First-principles data

| crystal | case | functional | remark | ETS − E(separated reactants) [eV] | activation energy from the adsorbed state [eV] |
|---|---|---|---|---|---|
| amorphous SiO2 with 4.1 OH per nm² | reaction Ru(dmbd)(CO)3 → Ru(dmbd)(CO)2* + CO (Ru(dmbd)(CO)3 = tricarbonyl(2,3-dimethylbutadiene)ruthenium) at a full inhibitor layer of (dimethylamino)trimethylsilane (bound by SiMe3(NMe2) + H* → SiC3H9* + C2H7N; 2.8 per nm²), less one molecule per cell,, 1.45 nm² cell | ωB97M-V//r2SCAN+rVV10 | not checked against measurements; from a constrained structure, not a true saddle; one patch of a glass that a learned potential made; the constraint may raise the top; the slab has a lower form; the true top may be higher | 1.92 | 2.64 |